DFT results

Ce_Ti-doped cubic SrTiO3 (Pm-3m) at 3.7% Ti-site occupancy (6.2×10^20 cm^-3), periodic array of neutral dopants, at the undoped r2SCAN lattice, no spin-orbit coupling | TASK on r²SCAN geometries (remark: the same calculation in HSE06 missed its lab check; forms that distort the whole host were lower) | calculated doping-induced band gap change between the host-like band edges 0.054 eV
F-43m BP with [Se_P] = 2.7×10²¹ cm⁻³ (6.25% of P sites), periodic array of neutral dopants, at the undoped r2SCAN lattice, no spin-orbit coupling | HSE06 on r²SCAN geometries (remark: this method missed its lab check) | calculated doping-induced band gap change between the host-like band edges -0.072 eV
diamond:B (Fd-3m host, 3.12% B occupancy of the C sites, 5.5×10²¹ dopants per cm³), periodic array of neutral dopants, at the undoped r2SCAN lattice, no spin-orbit coupling | DFT (r2SCAN) (remark: the same calculation in HSE06 missed its lab check) | calculated doping-induced band gap change between the host-like band edges -0.136 eV
GaSb (space group F-43m) doped with 5.5×10²⁰ cm⁻³ Te occupying 3.12% of the Sb sublattice, periodic array of neutral dopants, at the undoped r2SCAN+rVV10 lattice, no spin-orbit coupling | DFT (r2SCAN) (remark: the same calculation in HSE06 missed its lab check) | calculated doping-induced band gap change between the host-like band edges -0.004 eV
bulk ZnO (P63mc) in which manganese occupies 2.78% of the zinc positions (impurity density 1.2×10²¹ cm⁻³), periodic array of neutral dopants, at the undoped r2SCAN lattice, no spin-orbit coupling | DFT (r2SCAN) (remark: not checked against measurements; other states lie between the host-like edges) | calculated doping-induced band gap change between the host-like band edges 0.086 eV
InGaZnO4 (R3m) doped with bromine to 7.7×10²⁰ atoms/cm³ (1.56% of the oxygen sites), crystal with Ga and Zn in separate layers, periodic array of neutral dopants, site beside 1 Ga and 3 Zn, at the undoped r2SCAN lattice, no spin-orbit coupling | LAK on r²SCAN geometries (remark: the same calculation in HSE06 missed its lab check) | calculated doping-induced band gap change between the host-like band edges 0.089 eV
F-43m SiGe with [Zn_Ge] = 1.5×10²¹ cm⁻³ (6.25% of Ge sites), ordered alloy, periodic array of neutral dopants, at the undoped r2SCAN lattice, no spin-orbit coupling | TASK on r²SCAN geometries (remark: the same calculation in HSE06 missed its lab check) | calculated doping-induced band gap change between the host-like band edges -0.242 eV
AlAs (F-43m) with C on 3.12% of the Al sites (6.8×10²⁰ cm⁻³), periodic array of neutral dopants, at the undoped r2SCAN lattice, no spin-orbit coupling | DFT (r2SCAN) (remark: not checked against measurements) | calculated doping-induced band gap change between the host-like band edges -0.037 eV
cubic In2O3 (Ia-3) doped with 1.9×10²¹ cm⁻³ Se (6.25% of the In sites), periodic array of neutral dopants, site beside 6 O, at the undoped r2SCAN lattice, site symmetry 1, no spin-orbit coupling | LAK on r²SCAN geometries (remark: the same calculation in HSE06 missed its lab check; another form is close in energy, and other methods may prefer it) | calculated doping-induced band gap change between the host-like band edges 0.376 eV
I-doped 2H-MoSe2 (P63/mmc) with 2.08% of Se sites substituted (6.7×10²⁰ cm⁻³), bulk layered crystal, periodic array of neutral dopants, at the undoped r2SCAN+rVV10 lattice, no spin-orbit coupling | r²SCAN on r²SCAN+rVV10 geometries (remark: the same calculation in HSE06 missed its lab check) | calculated doping-induced band gap change between the host-like band edges -0.061 eV
AlAs (space group F-43m) doped with 6.8×10²⁰ cm⁻³ Zn occupying 3.12% of the Al sublattice, periodic array of neutral dopants, at the undoped r2SCAN lattice, no spin-orbit coupling | HSE06 on r²SCAN geometries (remark: this method missed its lab check) | calculated doping-induced band gap change between the host-like band edges -0.063 eV
hexagonal SiC (4H, P6₃mc) containing 7.6×10²⁰ Se atoms/cm³ in place of 1.56% of the C atoms, periodic array of neutral dopants, site beside 4 Si (hexagonal), at the undoped r2SCAN lattice, site symmetry m, no spin-orbit coupling | HSE06 on r²SCAN geometries (remark: not checked against measurements; another form is close in energy, and other methods may prefer it; other states lie between the host-like edges) | calculated doping-induced band gap change between the host-like band edges -0.041 eV | calculated E_LUMO − E_HOMO of the doped cell over the sampled k-points 0.629 eV